{"compound": "Dy2O3", "space_group": "Ia-3", "system": "interstitial Mg, with the pure elements as reservoirs", "method": "r2SCAN with HSE06 band edges", "remark": "a lower state may be missing; the guest's 4f shell is frozen; not checked against measurements", "formation energy with Fermi level in mid gap [eV]": -0.19, "most stable charge with Fermi level in mid gap [e]": 2}
{"compound": "romarchite (tin(II) oxide)", "system": "Sc replacing Sn (ScSn), chemical potentials referenced to the elemental phases", "method": "r2SCAN+rVV10 with HSE06 band edges", "remark": "an unsure finite-size correction; not checked against measurements", "formation energy with Fermi level in mid gap [eV]": -3.51, "most stable charge with Fermi level in mid gap [e]": 1}
{"compound": "wurtzite cadmium monosulfide", "space_group": "P63mc", "system": "H replacing S (HS), chemical potentials referenced to the elemental phases", "method": "rev-vdW-DF2 with HSE06 band edges", "remark": "not checked against measurements", "formation energy with Fermi level in mid gap [eV]": 2.23, "most stable charge with Fermi level in mid gap [e]": 1}
{"compound": "zinc-blende GaAs", "space_group": "F-43m", "system": "interstitial Au, with the pure elements as reservoirs", "method": "r2SCAN with HSE06 band edges", "remark": "a lower state may be missing; not checked against measurements", "formation energy with Fermi level in mid gap [eV]": 2.58, "most stable charge with Fermi level in mid gap [e]": 1}
{"compound": "tetragonal zirconium(IV) oxide", "system": "Ce replacing Zr (CeZr), chemical potentials referenced to the elemental phases", "method": "HSE06", "remark": "a hybrid suits this metal reservoir poorly; not checked against measurements", "formation energy with Fermi level in mid gap [eV]": -0.03, "most stable charge with Fermi level in mid gap [e]": 0.00, "formation energy with Fermi level at valence band top (charge +2) [eV]": -2.63, "formation energy with Fermi level at valence band top (charge 0) [eV]": -0.03, "formation energy with Fermi level at valence band top (charge -1) [eV]": 3.66}
{"compound": "ordered Sc0.125Al0.875N", "space_group": "Cm", "system": "Be replacing Al (BeAl), ordered compound, not a random alloy, Wyckoff site 2a, 4 × N at d_avg = 1.91 Å, Δμi = 0 for every element i (relative to the pure element)", "method": "rev-vdW-DF2 with HSE06 band edges", "remark": "not checked against measurements", "formation energy with Fermi level in mid gap [eV]": 1.72, "most stable charge with Fermi level in mid gap [e]": -1}
{"compound": "rhombohedral moly disulfide", "system": "La replacing Mo (LaMo), chemical potentials referenced to the elemental phases", "method": "r2SCAN+rVV10 with HSE06 band edges", "remark": "not checked against measurements", "formation energy with Fermi level in mid gap [eV]": 2.11, "most stable charge with Fermi level in mid gap [e]": -1}
{"compound": "2H-molybdenum(IV) selenide", "system": "Cl at an interstitial site (Cl_i), chemical potentials referenced to the elemental phases", "method": "rev-vdW-DF2 with HSE06 band edges", "remark": "a lower state may be missing; not converged with the cell's size; not checked against measurements", "formation energy with Fermi level in mid gap [eV]": 1.71, "most stable charge with Fermi level in mid gap [e]": -1}
{"compound": "Aurivillius-phase strontium bismuth tantalum oxide", "space_group": "Cmc21", "system": "Cd replacing Bi (CdBi), chemical potentials referenced to the elemental phases", "method": "r2SCAN with HSE06 band edges", "remark": "not checked against measurements", "formation energy with Fermi level in mid gap [eV]": 1.08, "most stable charge with Fermi level in mid gap [e]": -1}
{"compound": "rhombohedral yttrium oxide fluoride", "system": "Zn at an interstitial site (Zn_i), chemical potentials referenced to the elemental phases", "method": "rev-vdW-DF2 with HSE06 band edges", "remark": "a lower state may be missing; not checked against measurements", "formation energy with Fermi level in mid gap [eV]": 3.27, "most stable charge with Fermi level in mid gap [e]": 2}
{"compound": "corundum (aluminum(III) oxide)", "system": "S replacing O (SO), chemical potentials referenced to the elemental phases", "method": "r2SCAN with HSE06 band edges", "remark": "not checked against measurements", "formation energy with Fermi level in mid gap [eV]": 7.03, "most stable charge with Fermi level in mid gap [e]": 0.00}
{"compound": "zinc-blende InSb", "space_group": "F-43m", "system": "interstitial O, with the pure elements as reservoirs", "method": "HSE06", "remark": "an unsure finite-size correction; a lower state may be missing; not checked against measurements", "formation energy with Fermi level in mid gap [eV]": -0.70, "most stable charge with Fermi level in mid gap [e]": 0.00, "formation energy with Fermi level at valence band top (charge 0) [eV]": -0.70}
{"compound": "GeSi3", "space_group": "P-4m2", "system": "Sr on Si's site, an ordered alloy, on the 2g site with 2 Si + 2 Ge neighbours at a mean 2.38 Å, with the pure elements as reservoirs", "method": "rev-vdW-DF2 with HSE06 band edges", "remark": "not converged with the cell's size; not checked against measurements", "formation energy with Fermi level in mid gap [eV]": 2.50, "most stable charge with Fermi level in mid gap [e]": 0.00}
{"compound": "ferroelectric LiTaO3", "space_group": "R3c", "system": "B on O's site, with the pure elements as reservoirs", "method": "rev-vdW-DF2 with HSE06 band edges", "remark": "an unsure finite-size correction; not checked against measurements", "formation energy with Fermi level in mid gap [eV]": 1.47, "most stable charge with Fermi level in mid gap [e]": 5}
{"compound": "ordered InAs0.25P0.75", "space_group": "P-43m", "system": "Mo at an interstitial site (Mo_i), ordered compound, μi set to the pure elements", "method": "r2SCAN+rVV10 with HSE06 band edges", "remark": "a lower state may be missing; not checked against measurements", "formation energy with Fermi level in mid gap [eV]": 3.52, "most stable charge with Fermi level in mid gap [e]": 2}
{"compound": "4H-carborundum", "system": "Na at an interstitial site (Na_i), chemical potentials referenced to the elemental phases", "method": "rev-vdW-DF2 with HSE06 band edges", "remark": "a lower state may be missing; not checked against measurements", "formation energy with Fermi level in mid gap [eV]": 5.61, "most stable charge with Fermi level in mid gap [e]": 1}
{"compound": "corundum-type gallium sesquioxide", "system": "Zn at an interstitial site (Zn_i), chemical potentials referenced to the elemental phases", "method": "rev-vdW-DF2 with HSE06 band edges", "remark": "a lower state may be missing; not checked against measurements", "formation energy with Fermi level in mid gap [eV]": 0.88, "most stable charge with Fermi level in mid gap [e]": 2}
{"compound": "h-boron nitride", "space_group": "P63/mmc", "system": "C replacing B (CB), chemical potentials referenced to the elemental phases", "method": "r2SCAN+rVV10 with HSE06 band edges", "remark": "not checked against measurements", "formation energy with Fermi level in mid gap [eV]": 3.72, "most stable charge with Fermi level in mid gap [e]": 1}
{"compound": "rhombohedral indium(II) selenide", "system": "C at an interstitial site (C_i), chemical potentials referenced to the elemental phases", "method": "rev-vdW-DF2 with HSE06 band edges", "remark": "a lower state may be missing; not checked against measurements", "formation energy with Fermi level in mid gap [eV]": 4.55, "most stable charge with Fermi level in mid gap [e]": 0.00}
{"compound": "zinc blende aluminium arsenide", "system": "Mo at an interstitial site (Mo_i), chemical potentials referenced to the elemental phases", "method": "r2SCAN with HSE06 band edges", "remark": "a lower state may be missing; not checked against measurements", "formation energy with Fermi level in mid gap [eV]": 3.00, "most stable charge with Fermi level in mid gap [e]": 0.00}
{"compound": "sphalerite zinc telluride", "system": "Cu at an interstitial site (Cu_i), chemical potentials referenced to the elemental phases", "method": "HSE06", "remark": "a lower state may be missing; not checked against measurements", "formation energy with Fermi level in mid gap [eV]": 1.36, "most stable charge with Fermi level in mid gap [e]": 1, "formation energy with Fermi level at valence band top (charge +1) [eV]": 0.20}
{"compound": "B-ditantalum pentoxide", "space_group": "C2/c", "system": "P at an interstitial site (P_i), chemical potentials referenced to the elemental phases", "method": "r2SCAN with HSE06 band edges", "remark": "a lower state may be missing; an unsure finite-size correction; not checked against measurements", "formation energy with Fermi level in mid gap [eV]": -2.13, "most stable charge with Fermi level in mid gap [e]": 5}
{"compound": "α-germanium(II) selenide", "system": "O replacing Se (OSe), chemical potentials referenced to the elemental phases", "method": "HSE06", "remark": "not checked against measurements", "formation energy with Fermi level in mid gap [eV]": -1.07, "most stable charge with Fermi level in mid gap [e]": 0.00, "formation energy with Fermi level at valence band top (charge 0) [eV]": -1.07, "formation energy with Fermi level at valence band top (charge -2) [eV]": 1.63}
{"compound": "Ge4Se3S", "space_group": "P-1", "system": "Cu on Ge's site, an ordered alloy, on the 2i site with 1 S + 2 Se neighbours at a mean 2.53 Å, with the pure elements as reservoirs", "method": "r2SCAN+rVV10 with HSE06 band edges", "remark": "not checked against measurements", "formation energy with Fermi level in mid gap [eV]": 0.14, "most stable charge with Fermi level in mid gap [e]": -1}
{"compound": "ordered In0.75Al0.25As", "space_group": "P-43m", "system": "La replacing In (LaIn), ordered compound, μi set to the pure elements", "method": "r2SCAN+rVV10 with HSE06 band edges", "remark": "not checked against measurements", "formation energy with Fermi level in mid gap [eV]": -0.81, "most stable charge with Fermi level in mid gap [e]": 0.00}
{"compound": "ZnInGaO4", "space_group": "R3m", "system": "P on Zn's site, with the pure elements as reservoirs", "method": "rev-vdW-DF2 with HSE06 band edges", "remark": "an unsure finite-size correction; not checked against measurements", "formation energy with Fermi level in mid gap [eV]": -3.79, "most stable charge with Fermi level in mid gap [e]": 3}
{"compound": "ordered inverse spinel dizinc stannate", "space_group": "P4122", "system": "Bi replacing Sn (BiSn), chemical potentials referenced to the elemental phases", "method": "HSE06", "remark": "not checked against measurements", "formation energy with Fermi level in mid gap [eV]": 2.61, "most stable charge with Fermi level in mid gap [e]": 1, "formation energy with Fermi level at valence band top (charge +1) [eV]": 0.95, "formation energy with Fermi level at valence band top (charge 0) [eV]": 3.46, "formation energy with Fermi level at valence band top (charge -1) [eV]": 6.03}
{"compound": "InAl7N8", "space_group": "Cm", "system": "Er on In's site, an ordered alloy, with the pure elements as reservoirs", "method": "r2SCAN with HSE06 band edges", "remark": "the guest's 4f shell is frozen; not checked against measurements", "formation energy with Fermi level in mid gap [eV]": -2.23, "most stable charge with Fermi level in mid gap [e]": 0.00}
{"compound": "Si2ON2", "space_group": "Cmc21", "system": "Cd on Si's site, with the pure elements as reservoirs", "method": "HSE06", "remark": "not checked against measurements", "formation energy with Fermi level in mid gap [eV]": 6.58, "most stable charge with Fermi level in mid gap [e]": -2, "formation energy with Fermi level at valence band top (charge +2) [eV]": 8.17, "formation energy with Fermi level at valence band top (charge 0) [eV]": 9.95, "formation energy with Fermi level at valence band top (charge -1) [eV]": 11.23, "formation energy with Fermi level at valence band top (charge -2) [eV]": 13.17}
{"compound": "ordered Hf0.5Zr0.5O2", "space_group": "P21", "system": "P replacing Hf (PHf), ordered compound, μi set to the pure elements", "method": "rev-vdW-DF2 with HSE06 band edges", "remark": "not checked against measurements", "formation energy with Fermi level in mid gap [eV]": 6.88, "most stable charge with Fermi level in mid gap [e]": 1}
{"compound": "magnesium aluminium oxide spinel", "system": "Co replacing Mg (CoMg), chemical potentials referenced to the elemental phases", "method": "rev-vdW-DF2 with HSE06 band edges", "remark": "not checked against measurements", "formation energy with Fermi level in mid gap [eV]": 4.43, "most stable charge with Fermi level in mid gap [e]": 0.00}
{"compound": "tetragonal lead(II) titanate", "system": "Cr at an interstitial site (Cr_i), chemical potentials referenced to the elemental phases", "method": "r2SCAN with HSE06 band edges", "remark": "a lower state may be missing; not checked against measurements", "formation energy with Fermi level in mid gap [eV]": -0.20, "most stable charge with Fermi level in mid gap [e]": 2}